First-principles data

defect chalcopyrite ZnGa2Se4 [I-4], substitutional Bi on the Zn site (BiZn), sublattice concentration 1/5 by r²SCAN+rVV10 (remark: doubtful: it includes the strain energy of another functional's geometry) -> energy of substitution 3.10 eV
Ca3Cu8Ga3 [P-1], substitutional Y on the Ca site (YCa) (15-fold site), sublattice concentration 1/6 by PBEsol -> energy of substitution -0.76 eV